First-principles data

Within PBEsol on r2SCAN+rVV10 geometries, a free-standing (-111) film of 6 cation layers cut from monoclinic (P21/c) HfO2 (bare, doped with 2 Sm for Hf and 1 O vacancy per 44 Å² cell, dopants in the middle layers) (remark: not checked against measurements) is found to have a solution energy (taking up bixbyite Sm2O3 and giving off monoclinic HfO2) of 0.838 eV per Sm and a magnitude of the change on doping in the vacuum-level step of 0.57 eV.